Calculated properties

| formula | space group | theory | result |
|---|---|---|---|
| hexagonal MnNb3Te6 | P6322, no. 182 | r²SCAN+rVV10 | electron occupation of the 3d subshell per manganese atom 5.5; centroid of the occupied Mn 3d PDOS (EF = 0) -3.53 eV; electron occupation of the 4d subshell per niobium atom 4.4; centroid of the occupied Nb 4d PDOS (EF = 0) -2.26 eV; electron occupation of the 5s subshell per tellurium atom 1.7; centroid of the occupied Te 5s PDOS (EF = 0) -11.58 eV |
| tetragonal Ca5Sn3 | I4/mcm, no. 140 | r²SCAN | electron occupation of the 5s subshell per tin atom 1.7; centroid of the occupied Sn 5s PDOS (EF = 0) -6.58 eV; electron occupation of the 5p subshell per tin atom 4.2; centroid of the occupied Sn 5p PDOS (EF = 0) -1.14 eV |
| Sr2AuIn2 | Amm2 | r²SCAN | electron occupation of the 5d subshell per gold atom 9.8; centroid of the occupied Au 5d PDOS (EF = 0) -4.58 eV; electron occupation of the 5s subshell per indium atom 1.5; centroid of the occupied In 5s PDOS (EF = 0) -5.29 eV; electron occupation of the 5p subshell per indium atom 2.7; centroid of the occupied In 5p PDOS (EF = 0) -1.65 eV |
| orthorhombic PbLuCuSe2S | Cmcm, no. 63 | r²SCAN | electron occupation of the 3d subshell per copper atom 9.7; occupied Cu 3d band center relative to the valence band maximum -1.87 eV; electron occupation of the 4p subshell per selenium atom 4.7; occupied Se 4p band center relative to the valence band maximum -2.58 eV; electron occupation of the 3p subshell per sulfur atom 4.8; occupied S 3p band center relative to the valence band maximum -3.42 eV |
| cubic ordered W0.25Mo0.75 | Fm-3m, no. 225 | r²SCAN | electron occupation of the 5d subshell per tungsten atom 4.8; centroid of the occupied W 5d PDOS (EF = 0) -3.05 eV; electron occupation of the 4d subshell per molybdenum atom 5.2; centroid of the occupied Mo 4d PDOS (EF = 0) -3.02 eV |
| trigonal Bi4SnSe7 | P-3m1, no. 164 | r²SCAN+rVV10 | electron occupation of the 6s subshell per bismuth atom 2.0; occupied Bi 6s band center relative to the valence band maximum -10.56 eV; electron occupation of the 6p subshell per bismuth atom 2.3; electron occupation of the 5s subshell per tin atom 1.9; occupied Sn 5s band center relative to the valence band maximum -5.59 eV; electron occupation of the 5p subshell per tin atom 1.7 |
| monoclinic AgAu7In2Bi2 | C2/m, no. 12 | r²SCAN | electron occupation of the 5p subshell per indium atom 2.0; centroid of the occupied In 5p PDOS (EF = 0) -3.44 eV; electron occupation of the 6s subshell per bismuth atom 1.9; centroid of the occupied Bi 6s PDOS (EF = 0) -10.93 eV; electron occupation of the 6p subshell per bismuth atom 3.2; centroid of the occupied Bi 6p PDOS (EF = 0) -3.16 eV |
| Ca5PdPt4 | P4/mmm | r²SCAN | electron occupation of the 4d subshell per palladium atom 9.7; centroid of the occupied Pd 4d PDOS (EF = 0) -2.56 eV; electron occupation of the 5d subshell per platinum atom 9.5; centroid of the occupied Pt 5d PDOS (EF = 0) -2.49 eV |
| monoclinic Sc6GeS3 | P21/m, no. 11 | r²SCAN | electron occupation of the 3p subshell per sulfur atom 4.7; centroid of the occupied S 3p PDOS (EF = 0) -5.36 eV |
| monoclinic Ca3MgU2N6 | C2/m, no. 12 | r²SCAN | electron occupation of the 6d subshell per uranium atom 1.9; occupied U 6d band center relative to the valence band maximum -3.56 eV; electron occupation of the 5f subshell per uranium atom 2.7; occupied U 5f band center relative to the valence band maximum -1.47 eV; electron occupation of the 2p subshell per nitrogen atom 4.2; occupied N 2p band center relative to the valence band maximum -2.72 eV |
| monoclinic Na3Ac2PuSe6 | C2/m, no. 12 | r²SCAN+rVV10 | electron occupation of the 6d subshell per actinium atom 1.8; electron occupation of the 5f subshell per actinium atom 0.5; occupied Ac 5f band center relative to the valence band maximum -2.57 eV; electron occupation of the 6d subshell per plutonium atom 2.0; electron occupation of the 5f subshell per plutonium atom 5.3; occupied Pu 5f band center relative to the valence band maximum -0.59 eV |
| Zr2PdZn | P4/mmm | r²SCAN | electron occupation of the 4d subshell per zirconium atom 3.2; centroid of the occupied Zr 4d PDOS (EF = 0) -1.99 eV; electron occupation of the 4d subshell per palladium atom 9.2; centroid of the occupied Pd 4d PDOS (EF = 0) -3.78 eV; electron occupation of the 3d subshell per zinc atom 9.9; centroid of the occupied Zn 3d PDOS (EF = 0) -7.28 eV |
| monoclinic Zr2RhGa | P21/m, no. 11 | r²SCAN | electron occupation of the 4d subshell per zirconium atom 2.9; centroid of the occupied Zr 4d PDOS (EF = 0) -2.14 eV; electron occupation of the 4d subshell per rhodium atom 8.2; centroid of the occupied Rh 4d PDOS (EF = 0) -3.14 eV; electron occupation of the 4s subshell per gallium atom 1.2; centroid of the occupied Ga 4s PDOS (EF = 0) -6.66 eV |
| cubic TiVRuSn | F-43m, no. 216 | r²SCAN | electron occupation of the 5s subshell per tin atom 1.3; centroid of the occupied Sn 5s PDOS (EF = 0) -9.09 eV; electron occupation of the 5p subshell per tin atom 3.1; centroid of the occupied Sn 5p PDOS (EF = 0) -4.13 eV |
| tetragonal Rb2TcI5Br | I4mm, no. 107 | r²SCAN+rVV10 | electron occupation of the 4p subshell per rubidium atom 6.0; occupied Rb 4p band center relative to the valence band maximum -10.34 eV; electron occupation of the 4d subshell per technetium atom 5.6; occupied Tc 4d band center relative to the valence band maximum -2.98 eV; electron occupation of the 5p subshell per iodine atom 5.4; occupied I 5p band center relative to the valence band maximum -1.74 eV |
| C10H13BrO4S | P-1 | r²SCAN+rVV10 | electron occupation of the 3p subshell per sulfur atom 1.7; occupied S 3p band center relative to the valence band maximum -6.36 eV; electron occupation of the 4p subshell per bromine atom 5.1; occupied Br 4p band center relative to the valence band maximum -1.41 eV |
| monoclinic SrAg2In3 | C2/m, no. 12 | r²SCAN | electron occupation of the 4d subshell per silver atom 9.8; centroid of the occupied Ag 4d PDOS (EF = 0) -5.19 eV; electron occupation of the 5s subshell per indium atom 1.3; centroid of the occupied In 5s PDOS (EF = 0) -5.47 eV; electron occupation of the 5p subshell per indium atom 2.4; centroid of the occupied In 5p PDOS (EF = 0) -2.68 eV |
| La3Al2MoO9 | P-3m1 | r²SCAN+U | electron occupation of the 4d subshell per molybdenum atom 4.1; occupied Mo 4d band center relative to the valence band maximum -3.38 eV; electron occupation of the 2p subshell per oxygen atom 5.0; occupied O 2p band center relative to the valence band maximum -4.26 eV |
| tetragonal Ni7InGe2 | I4/mmm, no. 139 | r²SCAN | electron occupation of the 4s subshell per germanium atom 1.5; centroid of the occupied Ge 4s PDOS (EF = 0) -9.88 eV; electron occupation of the 4p subshell per germanium atom 3.2; centroid of the occupied Ge 4p PDOS (EF = 0) -4.27 eV |
| triclinic CaNi2(P2O7)2 | P1, no. 1 | r²SCAN+U | electron occupation of the 3d subshell per nickel atom 8.1; occupied Ni 3d band center relative to the valence band maximum -2.43 eV; electron occupation of the 3p subshell per phosphorus atom 1.1; occupied P 3p band center relative to the valence band maximum -5.30 eV; electron occupation of the 2p subshell per oxygen atom 5.0; occupied O 2p band center relative to the valence band maximum -3.00 eV |
| monoclinic K2Mg2Nb4O13 | C2/m, no. 12 | r²SCAN | electron occupation of the 3p subshell per potassium atom 6.0; occupied K 3p band center relative to the valence band maximum -10.96 eV; electron occupation of the 4d subshell per niobium atom 2.6; occupied Nb 4d band center relative to the valence band maximum -3.20 eV; electron occupation of the 2p subshell per oxygen atom 5.0; occupied O 2p band center relative to the valence band maximum -1.87 eV |
| tetragonal Cs2RbTaPo4 | I-42m, no. 121 | r²SCAN+rVV10 | electron occupation of the 6p subshell per polonium atom 4.7; occupied Po 6p band center relative to the valence band maximum -1.26 eV |
| monoclinic BaSr2BiO6 | P21/c, no. 14 | r²SCAN | electron occupation of the 2p subshell per oxygen atom 5.1; centroid of the occupied O 2p PDOS (EF = 0) -1.30 eV |
| hexagonal SrPd3AuIn | P-6m2, no. 187 | r²SCAN | electron occupation of the 5p subshell per indium atom 2.1; centroid of the occupied In 5p PDOS (EF = 0) -3.19 eV |